Computed values

YSc4Ni5 (space group P4/mmm) by vdW-DF2 (remark: doubtful: it includes the strain energy of another functional's geometry) => ΔEf -0.55 eV per atom
intermetallic MnCo₂Pd (space group P3m1, trigonal) by PET-OMat-S (machine-learned potential) => ΔEf 0.10 eV per atom
magnesium zinc carbide MgZnC (space group P-43m, cubic) by LDA (remark: doubtful: it includes the strain energy of another functional's geometry) => ΔEf 0.41 eV per atom
cerium tin oxide Ce₂SnO (space group P4/nmm, tetragonal) by PBEsol => ΔEf -1.73 eV per atom